{"compound": "YPd2Ge2", "space_group": "I4/mmm", "method": "DFT-r2SCAN", "rms thermal displacement of Y atoms parallel to c at 298 K [Å]": 0.095, "rms displacement of Y perpendicular to c at 298 K [Å]": 0.089, "rms thermal displacement of Pd atoms parallel to c at 298 K [Å]": 0.103, "rms displacement of Pd perpendicular to c at 298 K [Å]": 0.096, "rms thermal displacement of Ge atoms parallel to c at 298 K [Å]": 0.087, "rms displacement of Ge perpendicular to c at 298 K [Å]": 0.093}
{"compound": "Nb2P4O15", "space_group": "P21", "system": "P 2p3/2 core level", "method": "DFT-HSE06", "binding energy relative to the valence band maximum [eV]": 130.55}
{"compound": "Na2TiCl4", "space_group": "Pbam", "method": "r2SCAN+U and HSE06", "static dielectric constant ε0": 6}
{"compound": "AgCu2AsS4", "space_group": "I-42m", "system": "at T = 300 K", "method": "DFT-r2SCAN", "third-order anharmonic force in classically sampled thermal configurations as a percent of the harmonic force": 24, "four-phonon share of heat-carrying phonon scattering in per cent": 29, "percent of lattice heat conduction due to interband phonon tunneling": 12}